According to HSE06, the EuCuGa<sub>3</sub>(100) surface (space group I4mm) (6.3-Å-thick slab) (remark: not the ground state; doubtful) has a density of states within about 0.2 eV of the Fermi level of 0.454 states/eV per atom.
At the MVS level, the MgLaPd<sub>2</sub>Al(100) surface (space group P4/nmm) (10.7-Å-thick slab) shows a density of states within about 0.2 eV of the Fermi level of 0.564 states/eV per atom.
At the PBEsol level, Ba<sub>4</sub>SnTe<sub>3</sub>S<sub>12</sub> (space group Pm) shows a formation energy of -1.0 eV per atom.
At the LDA level, KNa<sub>2</sub>P (space group Fm-3m) (remark: doubtful: it includes the strain energy of another functional's geometry) shows a formation energy of -0.4 eV per atom.